{"formula": "Ca₄LaSe₅", "case": "(001) slab, about 15 Å thick ({100} on the underlying cubic axes)", "xc": "r²SCAN", "density of electronic states g(E) within roughly 0.2 eV on either side of the Fermi level [states/eV per atom]": 0.154}
{"formula": "InMg₃Zn(110)", "sg": "C2/m", "case": "8.1 Å film", "xc": "PBEsol+D3(BJ)", "remark": "doubtful", "density of electronic states g(E) within roughly 0.2 eV on either side of the Fermi level [states/eV per atom]": 0.352}
{"formula": "TiPtNiZn", "sg": "I-4m2", "case": "(100) surface, 7.6 Å film", "xc": "PBEsol", "density of electronic states g(E) within roughly 0.2 eV on either side of the Fermi level [states/eV per atom]": 0.799}
{"formula": "Cr3C", "sg": "Pnma", "case": "(001) surface, 8.9 Å film", "xc": "r²SCAN", "mean nearest-neighbour distance [Å]": 1.995, "slab thickness between the outermost nuclei [Å]": 7.436, "minimum nearest-neighbour distance [Å]": 1.918}